{"formula": "bare Ru(0001)", "case": "isopropoxodimethylaluminium adsorbed on a full inhibitor layer of (dimethylamino)trimethylsilane (bound by SiMe3(NMe2) → SiC5H14N* + ½ H2; 1.9 per nm²), 1.57 nm² cell", "xc": "transition-state theory on r²SCAN+rVV10", "remark": "not checked against measurements; the inhibitors move aside, over an unknown barrier; with estimated vibrations", "Arrhenius activation energy of molecular desorption (250 °C) [eV]": 1.11, "log10 of the prefactor of molecular desorption in s⁻¹ (250 °C)": 19.6, "log10 of the rate constant of molecular desorption in s⁻¹ (150 °C)": 6.4, "log10 of the rate constant of molecular desorption in s⁻¹ (250 °C)": 9.0, "log10 of the rate constant of molecular desorption in s⁻¹ (350 °C)": 10.7}